First-principles data

When a surface O atom (bonded to H, and to C of the adsorbate; accepting an H bond from O, donating an H bond to O; 0.6 Å above the adsorbate-free surface's top heavy atom) beside reacted CH2 (turned into CH3O (with OH from the slab, on Si)) on α-quartz SiO2(0001) with 9.7 geminal silanols per nm² (coverage 0.70 per nm²) is calculated with PBEsol ΔSCF on r2SCAN+rVV10 geometries (remark: its lab check passed, but had no case like this; other products may be lower), the core-level O 1s binding energy (from the vacuum level of the adsorbate-free surface, calibrated to one measured line) is 538.64 eV and the core-level O 1s binding-energy shift (relative to the substrate's own line) is 0.66 eV.